According to r²SCAN+rVV10, B2 MgO has an energy of formation of -2.24 eV per atom. In the lab, MgO (Fm-3m) shows a formation enthalpy of -601.23 kJ/mol (298 K, combustion calorimetry). At the r2SCAN level, Au2Sr4BaO8 [I4/mmm] shows an energy of formation of -2.19 eV per atom.